Computed values

| Crystal | Space group | System | Theory | Remark | Result |
|---|---|---|---|---|---|
| F at the (11-23)[1-100] symmetric tilt grain boundary in hcp Ru | - | substituting for Ru, 1.21 solute atoms per nm² | DFT (r2SCAN) | - | d_min(F-Ru) 2.17 angstrom; fluorine solute charge by Bader partitioning -0.71 e; Δδ_n (normal expansion, relative to clean GB) -0.01 angstrom |
| TiSi2 | Cmcm | vacancy-assisted rhodium migration, on Si's site, paired with a vacancy of Si, axes a < c < b | DFT (r2SCAN) | not checked against measurements | solute–vacancy binding energy (positive = attractive) -0.21 eV |